{"compound": "CdZn4S3Te2", "space_group": "R3m", "system": "-0.75% (11-20) biaxial strain", "method": "DFT-HSE06", "strain normal to the (11-20) plane [%]": 0.644}
{"compound": "LaYCu2S4", "space_group": "P-3m1", "system": "+1.5% (11-20) biaxial strain", "method": "DFT-r2SCAN", "strain normal to the (11-20) plane [%]": -1.637}
{"compound": "rhombohedral Sb", "space_group": "R-3m", "system": "+0.5% biaxial strain in the (11-20) plane", "method": "DFT-r2SCAN", "strain normal to the (11-20) plane [%]": -0.273}
{"compound": "ordered In0.5Al0.5Sb", "space_group": "P3m1", "system": "+1.5% (11-20) biaxial strain", "method": "DFT-r2SCAN", "strain normal to the (11-20) plane [%]": -0.914}
{"compound": "Ba3Sc2ZrO9", "space_group": "P-3m1", "system": "+3% (11-20) biaxial strain", "method": "DFT-r2SCAN", "strain normal to the (11-20) plane [%]": -2.310}
{"compound": "karelianite (vanadium trioxide)", "system": "-2% (11-20) biaxial strain", "method": "DFT-PBEsol", "strain normal to the (11-20) plane [%]": 2.151}
{"compound": "Ga2Al5P4Sb3", "space_group": "R3m", "system": "+1.5% (11-20) biaxial strain", "method": "DFT-r2SCAN", "strain normal to the (11-20) plane [%]": -0.795}
{"compound": "hexagonal InGaO3", "space_group": "P63/mmc", "system": "-0.8% biaxial strain in the (11-20) plane", "method": "DFT-r2SCAN", "strain normal to the (11-20) plane [%]": 0.843}
{"compound": "layered hexagonal MgMoN2", "system": "+2.4% (11-20) biaxial strain", "method": "DFT-r2SCAN", "strain normal to the (11-20) plane [%]": -0.986}
{"compound": "Cu3Sn", "space_group": "P63/mmc", "system": "+3% (11-20) biaxial strain", "method": "DFT-r2SCAN", "strain normal to the (11-20) plane [%]": -3.366}
{"compound": "α-trigermanium tetranitride", "system": "+2.4% (11-20) biaxial strain", "method": "DFT-r2SCAN", "strain normal to the (11-20) plane [%]": -1.679}
{"compound": "Sn2GeSe3", "space_group": "P3m1", "system": "-0.8% (11-20) biaxial strain", "method": "DFT-PBEsol", "strain normal to the (11-20) plane [%]": 0.473}
{"compound": "Hf2Mn3Ir", "space_group": "R-3m", "system": "-3% (11-20) biaxial strain", "method": "DFT-r2SCAN", "remark": "not the ground state", "strain normal to the (11-20) plane [%]": 0.625}
{"compound": "Ca3Cd2Cu2As4", "space_group": "P-3m1", "system": "-0.75% biaxial strain in the (11-20) plane", "method": "DFT-r2SCAN", "strain normal to the (11-20) plane [%]": 0.412}
{"compound": "AlSiCN", "space_group": "P3m1", "system": "-3% biaxial strain in the (11-20) plane", "method": "DFT-r2SCAN", "strain normal to the (11-20) plane [%]": 1.565}
{"compound": "In2Al2P3Sb", "space_group": "R3m", "system": "-1% (11-20) biaxial strain", "method": "DFT-HSE06", "strain normal to the (11-20) plane [%]": 0.670}